Task: estimate the r²SCAN+rVV10 with HSE06 band edges result for a film of MgCl2(0001) (P-3m1) on MoS2(0001) (P6_3/mmc).
Answer: valence-band offset (MgCl2 minus MoS2) -3.28 eV and conduction-band offset (MgCl2 minus MoS2) 2.28 eV

Q: What does r²SCAN+rVV10 with HSE06 band edges give for a film of ZnP2(001) (P4_32_12) on SiO2(01-11) (P3_221)?
A: The valence-band offset (ZnP2 minus SiO2) is 3.29 eV and the conduction-band offset (ZnP2 minus SiO2) is -2.45 eV.

Q: What does r²SCAN+rVV10 with HSE06 band edges give for a film of GeTe(111) (Fm-3m) on SrMg2Sb2(0001) (P-3m1)?
A: The valence-band offset (GeTe minus SrMg2Sb2) is 0.27 eV and the conduction-band offset (GeTe minus SrMg2Sb2) is -0.74 eV.

Q: What does r²SCAN+rVV10 with HSE06 band edges give for a film of BaWO4(101) (I4_1/a) on SrZn2As2(0001) (P-3m1)?
A: The valence-band offset (BaWO4 minus SrZn2As2) is -3.47 eV and the conduction-band offset (BaWO4 minus SrZn2As2) is 1.66 eV.